Computed values

With rev-vdW-DF2, we obtain for an ordered monolayer of the thiol C4H10S (R-SH → RS* + ½ H2, R = butyl) on clean tantalum (110) surface (Γ = 4.35 molecules nm⁻², 1/cell) (remark: this kind of calculation missed its lab check; such tilts were far too large) a tail-group tilt (from surface normal) of 42 °.

With rev-vdW-DF2, we obtain for an ordered monolayer of the thiol C8H18S (R-SH → RS* + H*, R = octyl, H* on a surface anion) on alpha-phase Al2O3 with a clean exposed (0001) plane (Γ = 2.56 molecules nm⁻², 1/cell) (remark: this kind of calculation missed its lab check; such tilts were far too large) a tail-group tilt (from surface normal) of 63 °.

With rev-vdW-DF2, we obtain for an ordered monolayer of the carboxylic acid C13H23F3O2 (R-COOH → RCOO* + ½ H2, R = 12,12,12-trifluorododecyl) on clean copper (111) surface (Γ = 3.04 molecules nm⁻², 1/cell) (remark: this kind of calculation missed its lab check; such tilts were far too large) a tail-group tilt (from surface normal) of 57 °.

With rev-vdW-DF2, we obtain for an ordered monolayer of the thiol C12H23F3S (R-SH → RS* + ½ H2, R = 12,12,12-trifluorododecyl) on clean cobalt (0001) surface (Γ = 3.81 molecules nm⁻², 1/cell) (remark: this kind of calculation missed its lab check; such tilts were far too large) a tail-group tilt (from surface normal) of 47 °.

Calculations on an ordered monolayer of the alkyne C14H26 (R-C≡CH → RCC* + ½ H2, R = dodecyl) on clean tungsten (110) surface (Γ = 3.54 molecules nm⁻², 1/cell) with rev-vdW-DF2 (remark: this kind of calculation missed its lab check; such tilts were far too large) yield a tail-group tilt (from surface normal) of 52 °.

With rev-vdW-DF2, we obtain for an ordered monolayer of the phosphonic acid C18H39O3P (R-PO(OH)2 → RPO3* + H2, R = octadecyl) on clean molybdenum (110) surface (Γ = 3.58 molecules nm⁻², 1/cell) (remark: this kind of calculation missed its lab check; such tilts were far too large) a tail-group tilt (from surface normal) of 51 °.

Calculations on an ordered monolayer of the sulfonic acid C12H26O3S (R-SO3H → RSO3* + H*, R = dodecyl, H* on a surface anion) on bare monoclinic WO3(001) substrate (Γ = 1.84 molecules nm⁻², 1/cell) with rev-vdW-DF2 (remark: this kind of calculation missed its lab check; such tilts were far too large; protons moved, so the layer isn't quite the equation's product) yield a tail-group tilt (from surface normal) of 70 °.

With rev-vdW-DF2, we obtain for an ordered monolayer of the thiol C12H10S (R-SH → RS* + ½ H2, R = biphenyl-4-yl) on pristine (100) face of TiN (Γ = 3.74 molecules nm⁻², 1/cell) (remark: this kind of calculation missed its lab check; such tilts were far too large) a tail-group tilt (from surface normal) of 40 °.

Calculations on an ordered monolayer of the sulfonic acid C8H18O3S (R-SO3H → RSO3* + H*, R = octyl, H* on a surface anion) on bare monoclinic HfO2(001) substrate (Γ = 3.79 molecules nm⁻², 1/cell) with rev-vdW-DF2 (remark: this kind of calculation missed its lab check; such tilts were far too large) yield a tail-group tilt (from surface normal) of 48 °.

Calculations on an ordered monolayer of the thiol C10H5F17S (R-SH → RS* + ½ H2, R = 1H,1H,2H,2H-perfluorodecyl) on bare Au(111) (2.75 molecules per nm², 1 per cell) with rev-vdW-DF2 (remark: this kind of calculation missed its lab check; without the metal adatoms that real thiolates bind; such tilts were far too large; without the herringbone reconstruction) yield a tail-group tilt (from surface normal) of 50 °.

With rev-vdW-DF2, we obtain for an ordered monolayer of the thiol C11H25NS (R-SH → RS* + ½ H2, R = 11-aminoundecyl) on clean ruthenium (0001) surface (Γ = 3.97 molecules nm⁻², 1/cell) (remark: this kind of calculation missed its lab check; such tilts were far too large) a tail-group tilt (from surface normal) of 46 °.

With rev-vdW-DF2, we obtain for an ordered monolayer of the sulfonic acid C8H18O3S (R-SO3H → RSO3* + H*, R = octyl, H* on a surface anion) on adsorbate-free anatase TiO2(101) (Γ = 2.58 molecules nm⁻², 1/cell) (remark: this kind of calculation missed its lab check; such tilts were far too large) a tail-group tilt (from surface normal) of 62 °.